Calculated properties

Crystal, Space group, Theory, Resistivity at 300 K (a) [μΩ cm], Resistivity at 300 K (c) [μΩ cm]
Co4Pt3, I4/mmm, PBEsol, 4.6, 6.2
Y3Rh2AgIn3, P-62m, r2SCAN, 47, 21
Zr2B, R-3m, r2SCAN, 33, 93
La5PtSe4, No. 139, r2SCAN, 57, 97